Within PBEsol, with HSE06's band energies, molybdenum disulphide (MoS₂) [P6₃/mmc, hexagonal] is found to have a hole mobility weighted by the density-of-states effective mass to the power 3/2 of 330 cm2/V·s and a μh (basal plane) of 830 cm2/V·s.
Within r²SCAN, from the optical spectrum, Sm₄MgRh [F4̄3m, cubic] is found to have an ωp,intra of 1.59 eV.
Cd₃MnO₄ [I4/mmm, tetragonal] was studied in r²SCAN+U, at 300 K with vibrations, where its mean atomic volume at T = 300 K including lattice vibrations from r2SCAN with a Hubbard U correction equals 12.76 Å³/atom.
ordered FeSe₁.₅S₀.₅(211̄) surface [Pc, monoclinic] (no spin) was studied in r²SCAN+rVV10, where its surface energy equals 1.08 J/m².
Within DFT (r2SCAN), Na₃PrN [P4/nmm, tetragonal] is found to have a K0 of 20 GPa.
Within Boltzmann equation in r²SCAN, Ca₂Ge₃O₈ [R3̄m, rhombohedral] (temperature: 300) is found to have an average lattice thermal conductivity at 300 K from the Boltzmann transport equation with r2SCAN of 14.90 W/(m·K), a smallest principal value of the lattice thermal conductivity tensor at 300 K calculated with the r²SCAN functional of 12.3 W/(m·K), a ratio of κL in the most conductive direction to that in the least conductive at 300 K (Boltzmann transport, r²SCAN) of 1.32, a ⟨Γ/ω⟩ (phonon BTE, r2SCAN, 300 K) of 1.46 % and a wave-like tunneling fraction of the lattice thermal conductivity at 300 K from the Boltzmann transport equation with r2SCAN of 3.20 %.
Within phonons alone in r²SCAN, at 300 K, ScRh₂In [Fm3̄m, cubic] (spin-orbit: if heavy) is found to have an electron-phonon resistivity ρe-ph at T = 300 K of 8.64 micro-ohm cm and an electronic mean free path ℓ at T = 300 K from r²SCAN, with any spin–orbit coupling correction included of 40.3 nm.
Within DFT-PBEsol, Zr3Zn [P4/mmm] is found to have a cell volume per atom of 20.2 Å³/atom.
Experiment gives As2S3 (amorphous) a formation enthalpy of -66.9 kJ/mol (298.15 K). Within r²SCAN+D4, anorpiment (arsenic(III) sulfide) [P1̄, triclinic] is found to have a heat of formation of -0.17 eV/atom.
ScNb₃O₆ [P6₃22, hexagonal] was studied in DFT (r2SCAN), where its εs equals 13.8.
NaCuPt₂O₆ [Cmmm, orthorhombic] was studied in r²SCAN+U, where its K0 equals 168 GPa.
perovskite SrVO₃(211) surface was studied in DFT (r2SCAN), where its WF equals 3.89 eV.